compound  system  functional  remark  result
bare TiN(100)  reaction Ru(tmm)(CO)3 → Ru(tmm)(CO)2* + CO* (Ru(tmm)(CO)3 = tricarbonyl(trimethylenemethane)ruthenium) at a full inhibitor layer of butylphosphonic acid (bound by BuPO3H2 → PC4H10O3* + ½ H2; 5.6 per nm²), 1.78 nm² cell, gas at 10 Pa  transition-state theory on optB88-vdW//r2SCAN+rVV10  not checked against measurements; a surface atom is drawn up, over an unknown barrier; from a constrained structure, not a true saddle; its electronic state is in doubt; the final products' energy is unknown; with estimated vibrations  log10 of the net rate per site in s⁻¹ at 150 °C, ignoring competing reactions -123.3; log10 of the net rate per site in s⁻¹ at 250 °C, ignoring competing reactions -100.2; log10 of the net rate per site in s⁻¹ at 350 °C, ignoring competing reactions -84.5
clean molybdenum (110) surface  reaction HfCl4 → HfCl3* + Cl* at a full inhibitor layer of ethanol (bound by EtOH → C2H5O* + ½ H2; 5.9 per nm²), 1.54 nm² cell, gas at 10 Pa  transition-state theory on optB88-vdW//r2SCAN+rVV10  not checked against measurements; a higher saddle may lie on the way; from a constrained structure, not a true saddle; includes a rearrangement of the surface; the inhibitors move aside, over an unknown barrier; the top may be a constrained point on the way into the layer; with estimated vibrations  log10 of the net rate per site in s⁻¹ at 150 °C, ignoring competing reactions -7.0; log10 of the net rate per site in s⁻¹ at 250 °C, ignoring competing reactions -5.8; log10 of the net rate per site in s⁻¹ at 350 °C, ignoring competing reactions -5.1
amorphous HfO2 with 6.7 OH per nm²  reaction O-H* + HfCl4 → O-HfCl3* + HCl at a full inhibitor layer of trimethoxy(phenyl)silane (bound by SiPh(OMe)3 + H* → SiC8H11O2* + CH4O; 2.5 per nm²), 1.19 nm² cell, gas at 10 Pa  transition-state theory on r2SCAN+rVV10  not checked against measurements; an unconfirmed saddle; one patch of a glass that a learned potential made; other bonds change too; with estimated vibrations  log10 of the net rate per site in s⁻¹ at 150 °C, ignoring competing reactions -6.4; log10 of the net rate per site in s⁻¹ at 250 °C, ignoring competing reactions -5.5; log10 of the net rate per site in s⁻¹ at 350 °C, ignoring competing reactions -4.9
a-Ta2O5 with a surface OH coverage of 4.7 per nm²  reaction [C4H9S]* + HfCl4 → Cl* + [C4H9S]HfCl3* at a full inhibitor layer of butanethiol (bound by BuSH + OH* → C4H9S* + H2O; 3.1 per nm²), less one molecule per cell,, 1.27 nm² cell, gas at 10 Pa  transition-state theory on HSE06-D3(BJ)//r2SCAN+rVV10  not checked against measurements; an unconfirmed saddle; one patch of a glass that a learned potential made; the product can fall back, so it assumes a further step that takes 1 s; the slab has a lower form; with estimated vibrations  log10 of the net rate per site in s⁻¹ at 150 °C, ignoring competing reactions 0.8; log10 of the net rate per site in s⁻¹ at 250 °C, ignoring competing reactions 0.7; log10 of the net rate per site in s⁻¹ at 350 °C, ignoring competing reactions 0.6
bare W(110)  reaction Hf(OiPr)4 → Hf(OiPr)3* + OiPr* (Hf(OiPr)4 = tetraisopropoxohafnium), 1.48 nm² cell, gas at 10 Pa  transition-state theory on optB88-vdW//r2SCAN+rVV10  r2SCAN+rVV10 missed its lab check on sticking probabilities; a lower path may exist; the product can fall back, so it assumes a further step that takes 1 s  log10 of the net rate per site in s⁻¹ at 150 °C, ignoring competing reactions -2.5; log10 of the net rate per site in s⁻¹ at 250 °C, ignoring competing reactions -1.9; log10 of the net rate per site in s⁻¹ at 350 °C, ignoring competing reactions -1.6; log10 of the net rate per site in s⁻¹ at 450 °C, ignoring competing reactions -1.3
methylated a-SiO2 representing SiOCH, with surface densities of 2.8 nm⁻² for Si-CH3 and 1.4 nm⁻² for OH  reaction O-H* + Ru(EtCp)2 → O-Ru(EtCp)* + EtCpH (Ru(EtCp)2 = bis(ethylcyclopentadienyl)ruthenium) at a full inhibitor layer of (tert-butyl)(dimethylamino)dimethylsilane (bound by SiMe2(tBu)(NMe2) + H* → SiC6H15* + C2H7N; 0.7 per nm²), 1.45 nm² cell, gas at 10 Pa  transition-state theory on r2SCAN+rVV10  not checked against measurements; one patch of a glass that a learned potential made; the slab may have a lower form; with estimated vibrations  log10 of the net rate per site in s⁻¹ at 150 °C, ignoring competing reactions -24.9; log10 of the net rate per site in s⁻¹ at 250 °C, ignoring competing reactions -19.3; log10 of the net rate per site in s⁻¹ at 350 °C, ignoring competing reactions -15.7
β-Si3N4(0001) with a mixed termination of Si-H at 6.0 nm⁻² and NH at 6.0 nm⁻²  reaction N-H* + HfCl4 → N-HfCl3* + HCl, 1.50 nm² cell, gas at 10 Pa  transition-state theory on ωB97M-V//r2SCAN+rVV10  r2SCAN+rVV10 missed its lab check on sticking probabilities; a lower path may exist; with estimated vibrations  log10 of the net rate per site in s⁻¹ at 150 °C, ignoring competing reactions -20.5; log10 of the net rate per site in s⁻¹ at 250 °C, ignoring competing reactions -16.8; log10 of the net rate per site in s⁻¹ at 350 °C, ignoring competing reactions -14.3; log10 of the net rate per site in s⁻¹ at 450 °C, ignoring competing reactions -12.4
H-capped silicon (100)-(2×1) surface, one H on each atom of the dimers  reaction Ru(tmm)(CO)3 → Ru(tmm)(CO)2* + CO (Ru(tmm)(CO)3 = tricarbonyl(trimethylenemethane)ruthenium), 1.18 nm² cell, gas at 10 Pa  transition-state theory on ωB97M-V//r2SCAN+rVV10  r2SCAN+rVV10 missed its lab check on sticking probabilities; with estimated vibrations  log10 of the net rate per site in s⁻¹ at 150 °C, ignoring competing reactions -13.4; log10 of the net rate per site in s⁻¹ at 250 °C, ignoring competing reactions -10.7; log10 of the net rate per site in s⁻¹ at 350 °C, ignoring competing reactions -8.9; log10 of the net rate per site in s⁻¹ at 450 °C, ignoring competing reactions -7.5
clean platinum (111) surface  reaction MoCl5 → MoCl4* + Cl* at a full inhibitor layer of bis(dimethylamino)dimethylsilane (bound by SiMe2(NMe2)2 → SiC6H17N2* + ½ H2; 1.2 per nm²), 1.67 nm² cell, gas at 10 Pa  transition-state theory on rev-vdW-DF2//r2SCAN+rVV10  not checked against measurements; its electronic state is in doubt; the product can fall back, so it assumes a further step that takes 1 s; with estimated vibrations  log10 of the net rate per site in s⁻¹ at 250 °C, ignoring competing reactions -0.2; log10 of the net rate per site in s⁻¹ at 400 °C, ignoring competing reactions 0.0; log10 of the net rate per site in s⁻¹ at 550 °C, ignoring competing reactions 0.1
clean Si0.5Ge0.5(100)-p(2×2) with buckled dimers  reaction PH2(tBu) → PH(tBu)* + H* (PH2(tBu) = (tert-butyl)phosphine), 1.22 nm² cell, gas at 10 Pa  transition-state theory on HSE06-D3(BJ)//r2SCAN+rVV10  r2SCAN+rVV10 missed its lab check on sticking probabilities; a lower path may exist; one random arrangement of the alloy; the product can fall back, so it assumes a further step that takes 1 s  log10 of the net rate per site in s⁻¹ at 150 °C, ignoring competing reactions 1.5; log10 of the net rate per site in s⁻¹ at 250 °C, ignoring competing reactions 1.6; log10 of the net rate per site in s⁻¹ at 350 °C, ignoring competing reactions 1.3; log10 of the net rate per site in s⁻¹ at 450 °C, ignoring competing reactions 0.7
clean ruthenium (0001) surface  reaction C6H17N2Si* + H2O → SiMe2(NMe2)2 + OH* at a full inhibitor layer of bis(dimethylamino)dimethylsilane (bound by SiMe2(NMe2)2 → SiC6H17N2* + ½ H2; 1.9 per nm²), 1.57 nm² cell, gas at 10 Pa  transition-state theory on r2SCAN+rVV10  this method missed its lab check on layers' densities and losses; the loss may only thin the layer; the reference surface relaxed to a lower form  log10 of the net rate per site in s⁻¹ at 150 °C, ignoring competing reactions -2.4; log10 of the net rate per site in s⁻¹ at 250 °C, ignoring competing reactions -1.7; log10 of the net rate per site in s⁻¹ at 350 °C, ignoring competing reactions -1.3; log10 of the net rate per site in s⁻¹ at 450 °C, ignoring competing reactions -0.9
a-Al2O3 with a surface OH coverage of 7.2 per nm²  reaction Mo(CO)6 → Mo(CO)5* + CO at a full inhibitor layer of butylamine (bound by BuNH2 + OH* → C4H10N* + H2O; 3.6 per nm²), less one molecule per cell,, 1.11 nm² cell, gas at 10 Pa  transition-state theory on rev-vdW-DF2//r2SCAN+rVV10  not checked against measurements; an unconfirmed saddle; one patch of a glass that a learned potential made; the separated products may be too high; the slab has a lower form; with estimated vibrations  log10 of the net rate per site in s⁻¹ at 150 °C, ignoring competing reactions -8.4; log10 of the net rate per site in s⁻¹ at 250 °C, ignoring competing reactions -6.7; log10 of the net rate per site in s⁻¹ at 350 °C, ignoring competing reactions -5.6
clean copper (111) surface  reaction HfCp(NMe2)3 → Hf(C5H5)(NMe2)2* + NMe2* (HfCp(NMe2)3 = (cyclopentadienyl)tris(dimethylamido)hafnium) at a full inhibitor layer of 3-hexyne (bound by hexyne → C6H9* + ½ H2; 2.7 per nm²), 1.48 nm² cell, gas at 10 Pa  transition-state theory on optB88-vdW//r2SCAN+rVV10  not checked against measurements; from a constrained structure, not a true saddle; the final products' energy is unknown; with estimated vibrations  log10 of the net rate per site in s⁻¹ at 150 °C, ignoring competing reactions -27.6; log10 of the net rate per site in s⁻¹ at 250 °C, ignoring competing reactions -23.4; log10 of the net rate per site in s⁻¹ at 350 °C, ignoring competing reactions -20.5
hydroxylated rutile SnO2(110), with 4.7 terminal OH and 4.7 bridging OH per nm²  reaction OH* + BuSH → SBu* + H2O (BuSH = butanethiol), 1.29 nm² cell, gas at 10 Pa  transition-state theory on optB88-vdW//r2SCAN+rVV10  r2SCAN+rVV10 missed its lab check on sticking probabilities; sensitive to the slab's thickness  log10 of the net rate per site in s⁻¹ at 150 °C, ignoring competing reactions -7.0; log10 of the net rate per site in s⁻¹ at 250 °C, ignoring competing reactions -6.0; log10 of the net rate per site in s⁻¹ at 350 °C, ignoring competing reactions -5.3; log10 of the net rate per site in s⁻¹ at 450 °C, ignoring competing reactions -4.7
hydroxylated ZrO2(-111) in the monoclinic phase, with 4.5 bridging OH/nm²  reaction RuCpEt(CO)2 → Ru(C5H5)Et(CO)* + CO (RuCpEt(CO)2 = dicarbonyl(cyclopentadienyl)(ethyl)ruthenium), 1.33 nm² cell, gas at 10 Pa  transition-state theory on r2SCAN+rVV10  this method missed its lab check on sticking probabilities; with estimated vibrations  log10 of the net rate per site in s⁻¹ at 150 °C, ignoring competing reactions -13.7; log10 of the net rate per site in s⁻¹ at 250 °C, ignoring competing reactions -11.3; log10 of the net rate per site in s⁻¹ at 350 °C, ignoring competing reactions -9.7; log10 of the net rate per site in s⁻¹ at 450 °C, ignoring competing reactions -8.5
a-TiO2 with a surface OH coverage of 4.1 per nm²  reaction O-H* + MoO2Cl2 → O-MoO2Cl* + HCl at a full inhibitor layer of aniline (bound by aniline + OH* → C6H6N* + H2O; 2.7 per nm²), less one molecule per cell,, 1.46 nm² cell, gas at 10 Pa  transition-state theory on optB88-vdW//r2SCAN+rVV10  not checked against measurements; one patch of a glass that a learned potential made; with estimated vibrations  log10 of the net rate per site in s⁻¹ at 250 °C, ignoring competing reactions 3.8; log10 of the net rate per site in s⁻¹ at 400 °C, ignoring competing reactions 3.2; log10 of the net rate per site in s⁻¹ at 550 °C, ignoring competing reactions 2.5